Simulation summary

| Formula | Space group | Functional | Minimum nearest-neighbour distance [Å] |
|---|---|---|---|
| MgCdZn2O4 | Cm | PBE | 1.968 |
| CoNi3Si4 | P21/m | PBE | 2.260 |
| Ga3AlAs4 | #8 | PBE | 2.483 |
| TaVO5 | #11 | PBEsol | 1.595 |
| GeSi2C2Sn | #8 | r2SCAN | 1.890 |
| TlAlPAs | #6 | PBE | 2.383 |
| monoclinic aluminum orthoniobate | #12 | PBE | 1.802 |
| MgPt2Al | P21 | r2SCAN | 2.555 |
| LiAgF4 | #14 | PBEsol | 1.909 |
| Ga3Al2P4As | #8 | PBEsol | 2.354 |
| GaAl2Sb3 | #8 | PBEsol | 2.652 |
| CuZnS4 | #14 | PBE | 2.048 |